{"formula": "Cd2(CN2)F2", "sg": "P2/m", "xc": "PBEsol", "E_form [eV atom⁻¹]": -0.9}
{"formula": "NbVF₆", "sg": "P-1, no. 2", "xc": "r2SCAN+U fit to orders, Monte Carlo", "Curie temperature T_C by total-energy mapping [K]": 47}
{"formula": "RbAgCoF₆", "sg": "P4/nmm, no. 129", "xc": "r2SCAN+U", "E_form [eV atom⁻¹]": -2.1}
{"formula": "K₂AgCuO₄", "sg": "Amm2, no. 38", "xc": "r2SCAN+rVV10", "volumetric mass density [g/cm3]": 3.73, "atomisation energy per atom [eV atom⁻¹]": 3.54}
{"formula": "NiGeTeO₆", "sg": "R3, no. 146", "xc": "HSE06", "calculated direct band gap [eV]": 2.37}
{"formula": "potassium auride (KAu)", "sg": "Fm-3m, no. 225", "xc": "rev-vdW-DF2", "net magnetic moment μ [Bohr magnetons per atom]": 0.0}
{"formula": "CuSe₂Br", "sg": "P2₁/c, no. 14", "xc": "HSEsol", "E_form [eV atom⁻¹]": -0.3}
{"formula": "potassium metasilicate (K₂SiO₃)", "sg": "Cmcm, no. 63", "experiment": "K2SiO3 (orthorhombic): density 2.417 g/cm³", "xc": "r2SCAN", "volumetric mass density [g/cm3]": 2.59, "decomposition energy ΔE_d (compound minus competing phases) [meV atom⁻¹]": 15, "atomisation energy per atom [eV atom⁻¹]": 5.00}
{"formula": "Li₂Mn₃B₂O₇", "sg": "Cc, no. 9", "xc": "r2SCAN", "volumetric mass density [g/cm3]": 3.92, "atomisation energy per atom [eV atom⁻¹]": 5.46}
{"formula": "KLi₂MnF₆", "sg": "R-3, no. 148", "xc": "r2SCAN+U", "volumetric mass density [g/cm3]": 3.03, "decomposition energy ΔE_d (compound minus competing phases) [meV atom⁻¹]": 72}
{"formula": "Mn₄VO₅", "sg": "C2/m, no. 12", "xc": "r2SCAN+U", "V/N [Å3/atom]": 11}
{"formula": "HfSiO4", "sg": "I41/amd", "experiment": "density 6.97 g/cm³ (zircon type (hafnon), synthetic)", "xc": "r2SCAN", "volumetric mass density [g/cm3]": 6.95, "decomposition energy ΔE_d (compound minus competing phases) [meV atom⁻¹]": -45, "atomisation energy per atom [eV atom⁻¹]": 7.18}
{"formula": "sodium monophosphide (NaP)", "sg": "P2₁2₁2₁, no. 19", "xc": "r2SCAN", "net magnetic moment μ [Bohr magnetons per atom]": 0.0}
{"formula": "GdRh₅Tl₄", "sg": "P4/m, no. 83", "xc": "r2SCAN", "V/N [Å3/atom]": 18}
{"formula": "CsAl₂I₇", "sg": "I4₁, no. 80", "xc": "PBE", "calculated direct band gap [eV]": 3.51}
{"formula": "Y₂MgAl₃", "sg": "R-3m, no. 166", "xc": "PBEsol", "E_form [eV atom⁻¹]": -0.4}
{"formula": "Ti4Nb5O9", "sg": "Pmmm", "xc": "r2SCAN", "net magnetic moment μ [Bohr magnetons per atom]": 0.0}
{"formula": "elpasolite CLYC", "xc": "r2SCAN+rVV10", "E_form [eV atom⁻¹]": -2.5}
{"formula": "ZnNiPt₂O₆", "sg": "Cmmm, no. 65", "xc": "r2SCAN", "volumetric mass density [g/cm3]": 9.57, "decomposition energy ΔE_d (compound minus competing phases) [meV atom⁻¹]": -4, "atomisation energy per atom [eV atom⁻¹]": 4.42}
{"formula": "CsAuTe", "sg": "Pmma", "xc": "HSEsol", "calculated band gap E_g [eV]": 1.7}
{"formula": "Zr₂MnFe₃", "sg": "P6₃/mmc, no. 194", "xc": "r2SCAN", "maximum on-site magnetic moment [μ_B]": 3.05, "magnetization [T]": 0.93, "absolute spin polarisation at the Fermi level [%]": 3, "energy by which FM order is favored over the best competing order [meV per magnetic atom]": 57}
{"formula": "cobalt oxyhydroxide (CoO(OH))", "sg": "R3m, no. 160", "experiment": "CoO(OH) (NaHF2 type, R-3m): density 4.92 g/cm³ (X-ray density, X-ray powder diffraction)", "xc": "r2SCAN+rVV10", "volumetric mass density [g/cm3]": 5.02, "atomisation energy per atom [eV atom⁻¹]": 4.55}
{"formula": "LuCuAu₂Cl₆", "sg": "P-1, no. 2", "xc": "r2SCAN", "volumetric mass density [g/cm3]": 5.48, "decomposition energy ΔE_d (compound minus competing phases) [meV atom⁻¹]": 86, "atomisation energy per atom [eV atom⁻¹]": 3.52}
{"formula": "K₂C₃O₄F₆", "sg": "Cm, no. 8", "case": "compare: mixture", "xc": "BEEF-vdW against the same mixture", "BEEF-vdW energy relative to the mixture of competing phases [meV atom⁻¹]": 34}